Calculated properties

Task: estimate the LDA result for AuNb$_{6}$Pt [Pm$\bar{3}$].
Answer: mean density of states in a window of roughly ±0.4 eV centred on E$_{F}$ 1.043 states/eV per atom and energy of mixing ΔE$_{mix}$ (reference states: Nb$_{3}$Au and Nb$_{3}$Pt, both in space group Pm$\bar{3}$n) -3.530 meV/atom

Task: estimate the PBEsol result for a neutral zirconium vacancy in cubic CZr (supercell size: 32 atoms).
Answer: mean density of states in a window of roughly ±0.4 eV centred on E$_{F}$ 0.265 states/eV per atom

Task: estimate the r²SCAN result for O$_{2}$Rh [P4$_{2}$/mnm].
Answer: mean density of states in a window of roughly ±0.4 eV centred on E$_{F}$ 0.563 states/eV per atom

Task: estimate the LDA result for Pd3Cu [I4/mmm] (remark: doubtful).
Answer: mean density of states in a window of roughly ±0.4 eV centred on E$_{F}$ 1.026 states/eV per atom

Q: What does GFN1-xTB (tight binding) give for C$_{3}$Si$_{5}$ [P3m1]?
A: The mean density of states in a window of roughly ±0.4 eV centred on E$_{F}$ is 0.151 states/eV per atom and the mixing energy relative to C and Si in the P63/mmc structure is 269.5 meV/atom.

Q: What does r²SCAN give for As substituting for S in VMoS2Te2 [P-6m2] (25% As) (remark: doubtful)?
A: The mean density of states in a window of roughly ±0.4 eV centred on E$_{F}$ is 0.503 states/eV per atom and the spin polarization P close to the Fermi level is -3.23 %.

Q: What does r²SCAN give for nickel substituting for palladium in PdPt$_{5}$Si$_{3}$ [C2] (1 out of 4)?
A: The mean density of states in a window of roughly ±0.4 eV centred on E$_{F}$ is 0.279 states/eV per atom.

Task: estimate the PBEsol result for titanium substituting for niobium in δ′-NNb [P6$_{3}$/mmc] (12.5% Ti-doped).
Answer: mean density of states in a window of roughly ±0.4 eV centred on E$_{F}$ 0.281 states/eV per atom

Task: estimate the LDA result for BaFe$_{2}$O$_{6}$Pb [P4/mmm].
Answer: mean density of states in a window of roughly ±0.4 eV centred on E$_{F}$ 0.335 states/eV per atom, spin polarization P close to the Fermi level -4.82 % and largest atomic spin magnetic moment 2.705 Bohr magnetons

Q: What does PBEsol give for scandium substituting for molybdenum in MoS$_{2}$TaTe$_{2}$ [P$\bar{6}$m2] (1 out of 4) (remark: doubtful)?
A: The mean density of states in a window of roughly ±0.4 eV centred on E$_{F}$ is 0.685 states/eV per atom.

Task: estimate the vdW-DF result for a neutral Si vacancy (next to 2 C) in CSi3 [P-4m2] (32-atom cell).
Answer: mean density of states in a window of roughly ±0.4 eV centred on E$_{F}$ 0.198 states/eV per atom

Task: estimate the PBEsol result for Mo [Im-3m].
Answer: mean density of states in a window of roughly ±0.4 eV centred on E$_{F}$ 0.624 states/eV per atom

Task: estimate the PBEsol result for CsO$_{6}$Os$_{2}$ [I4$_{1}$/amd] (remark: doubtful: the average over energy may be far from the value at the Fermi level itself, and can even change the other way).
Answer: mean density of states in a window of roughly ±0.4 eV centred on E$_{F}$ 0.613 states/eV per atom

Q: What does r²SCAN give for GaGe$_{2}$ScTe$_{5}$ [P3m1]?
A: The mean density of states in a window of roughly ±0.4 eV centred on E$_{F}$ is 0.352 states/eV per atom.

Task: estimate the PBE+D3(BJ) result for chlorine substituting for selenium (next to 2 Mo and 1 W) in MoNbSe$_{8}$W$_{2}$ [Pmm2] (1 out of 16) (remark: doubtful: the average over energy may be far from the value at the Fermi level itself, and can even change the other way).
Answer: mean density of states in a window of roughly ±0.4 eV centred on E$_{F}$ 0.316 states/eV per atom

Task: estimate the PBEsol result for C$_{3}$Ta$_{2}$Zr [P$\bar{3}$m1].
Answer: mean density of states in a window of roughly ±0.4 eV centred on E$_{F}$ 0.296 states/eV per atom